First-principles data

We ran CAM-B3LYP on yttrium scandium indium nitride (YSc2InN4) [R3m, #160] and found that its calculated smallest direct gap is 6.030 eV.

We ran AM05 on Al4InP3Se3 [Pmm2, #25] (using the Al4GaP3Se3 cell parameters) and found that its calculated smallest direct gap is 1.202 eV.

In the lab, WO3 (P21/c) shows a smallest direct gap of 3.5 eV (direct optical gap, photoelectrochemical). When monoclinic tungsten trioxide [P21/c, #14] is calculated with HISS+SOC (remark: doubtful: the cells may differ in a second way, such as a distortion that only some of them made, so their differences needn't come from the stated change), the calculated smallest direct gap is 3.364 eV.

When Ca2STe [R3m] is calculated with GGA-PBEsol, the calculated smallest direct gap is 2.287 eV.